Computed values

At the SCAN+rVV10 level, Mo2VSe2Te4 (P3m1, No. 156) shows a maximum site-projected spin moment of 1.383 μB.
At the r2SCAN level, Sn4Au3CuLa2 (P-4m2, No. 115) (under biaxial strain of +1.6% in the (110) plane, other dimensions fixed) shows an average nearest-neighbour interatomic distance of 2.877 Å, a shortest bond length from Sn to its first coordination sphere of 2.682 Å and a longest Sn bond length in the first coordination shell of 2.838 Å.
According to LDA, Ge4SeTe3 (Cm, No. 8) has a volume per atom of 24.7 Å³/atom.
According to PBEsol, AuCu2GaTe4 (Pmm2) has an electronic DOS in a window of about ±0.4 eV centered on the Fermi energy of 0.518 states/eV per atom and a relative energy vs. I-42m ordering of 4.600 meV per atom.
According to PET-OMat-S (machine-learned potential), Cd6Mg2S5Se3 (P3m1, No. 156) has a ΔEf of -0.81 eV/atom.
At the HSEsol level, InSeI (P3m1, No. 156) (remark: doubtful) shows an orientationally averaged effective hole mass (harmonic average) of 1.114 m₀.
According to r2SCAN, Al6CuIr3 (P3m1, No. 156) (under biaxial strain of +2% in the (0001) plane, other dimensions fixed) has an electronic DOS in a window of about ±0.2 eV centered on the Fermi energy of 0.410 states/eV per atom and an average of the two in-plane principal stresses (tension taken as positive) of 6.818 GPa.
According to AM05, Ni6CrGe (P4/mmm, No. 123) (remark: doubtful: it includes the strain energy of another functional's geometry) has a ΔEf of -0.17 eV/atom.
According to PBEsol, MoNb4Hf4 (I4/mmm, No. 139) has a volume per atom of 18.8 Å³/atom.
At the HSE06+D3 level, YLiBr4 (P2/m, No. 10) shows a unit-cell edge length a of 6.811 Å, a unit-cell parameter b of 4.074 Å, a c of 6.918 Å, a density of 3.784 g cm⁻³, an average nearest-neighbour interatomic distance of 2.768 Å and a lattice parameter β (conventional cell) of 108.2 degrees.
At the r²SCAN+rVV10 level, Fe7Mn (Fm-3m, No. 225) shows a ΔEf of 0.12 eV/atom.
According to optB88-vdW, VMo2Te6 (C2/m, No. 12) has an electronic DOS in a window of about ±0.2 eV centered on the Fermi energy of 0.593 states/eV per atom, a spin polarization P close to the Fermi level of 29.67 % and a maximum site-projected spin moment of 1.706 μB.